Computed values

DFT (PBEsol) run on Cu2Ge2SSe3 (space group Cmmm) finished: volume = 18 Å³/atom
DFT (PBEsol) run on MoCr2C (space group Cmcm) finished: volume = 10 Å³/atom
MACE-MPA-0 (machine-learned potential) run on Ca4TeSF4 (space group Cmmm), +1.2% uniaxial strain parallel to [010] finished: volume = 19 Å³/atom
DFT (PBEsol) run on HfScRu (space group Pmmm), +0.75% uniaxial strain parallel to [010] finished: volume = 18 Å³/atom
DFT (PBEsol) run on Ag8SbP2 (space group C2/m) finished: volume = 18 Å³/atom
hybrid DFT (HSE06) run on Cd4OTe3 (space group P3m1) finished: volume = 30 Å³/atom
hybrid DFT (HSE06) run on Ca3Cd2AsP3 (space group Cm) finished: volume = 23 Å³/atom
MACE-MPA-0 (machine-learned potential) run on Pd8Mn (space group I4/mmm) finished: volume = 15 Å³/atom